Compound; Case; Functional; Remark; Result
2H-molybdenum(IV) sulfide; H–H complex (H_i–H_i), 2H polytype, at the measured lattice, charge 0, atom: Mo with 6 S at 2.38 to 2.41 Å, 4.7 Å from the defect; PBEsol ΔSCF on r2SCAN geometries; such values missed their lab check, which had only other elements; core-level Mo 3d binding-energy shift (relative to the perfect crystal) -0.03 eV
amorphous Al2O3 between Mo(110) electrodes with 6.2 more O per nm²; "Mo atom (bonded to 2 O at 2.06 to 2.23 Å and 7 Mo at 2.60 to 3.25 Å; 2.9 Å from the defect's centre; in the electrode's outer plane) at a Mo vacancy (0.3 Å outside the electrode's outer plane) in a stack"; PBEsol ΔSCF on r2SCAN geometries; "atoms' shifts narrowly missed their lab check; one small model of the interface; the stack has a lower, rebuilt form"; "core-level Mo 3d binding-energy shift (relative to the same atom without the defect) -0.13 eV; initial-state part of the Mo 3d shift (relative to the same atom without the defect) -0.09 eV; final-state (screening) part of the Mo 3d shift (relative to the same atom without the defect) -0.04 eV"
amorphous SiO2 between Mo(110) electrodes with 1.8 more O per nm²; "Mo atom (bonded to 1 O at 2.31 Å, 10 Mo at 2.56 to 3.30 Å and 1 Si at 2.80 Å; 3.9 Å from the defect's centre; 0.3 Å outside the electrode's outer plane) at Cl on O's site (2.0 Å into the amorphous SiO2 from the electrode's outer plane) in a stack"; LAK ΔSCF on r2SCAN geometries; "atoms' shifts narrowly missed their lab check; one small model of the interface; the stack has a lower, rebuilt form; includes a wider rearrangement of the stack; atoms move off their sites"; core-level Mo 3d binding-energy shift (relative to the same atom without the defect) 0.11 eV
monoclinic HfO2(010) between Mo(110) electrodes with 5.6 more O per nm²; "Mo atom (bonded to 10 Mo at 2.58 to 3.21 Å and 2 Hf at 3.18 to 3.65 Å; 2.0 Å from the defect's centre; in the electrode's outer plane) at an O vacancy (1.9 Å into the monoclinic HfO2(010) from the electrode's outer plane) in a stack"; LAK ΔSCF on r2SCAN geometries; "atoms' shifts narrowly missed their lab check; one small model of the interface"; core-level Mo 3d binding-energy shift (relative to the same atom without the defect) -0.30 eV